Calculated properties

- Ba3Hf2O7 (space group I4/mmm): HSE06 hybrid DFT magnetic moment per atom 0.00 μB per atom
- Mo4N15Nb2Ti10 (space group I4/mmm): r2SCAN meta-GGA magnetic moment per atom 0.00 μB per atom
- Bi4CsHf10RhZn3 (space group P4mm): r2SCAN+rVV10 magnetic moment per atom 0.00 μB per atom
- Br9Cs3Sc2 (space group P6_3/mmc): HSE06 hybrid DFT magnetic moment per atom 0.00 μB per atom